Computed values

Formula & Symmetry & Functional & Volume [Å^3/atom] \\
\hline
Na2TaNbO6 & R3 & SevenNet-l3i5 (machine-learned potential) & 12.4 \\
lithium niobium bismuth oxide Li$_{2}$NbBiO$_{6}$ & #146 & MACE-MPA-0 (machine-learned potential) & 12.4 \\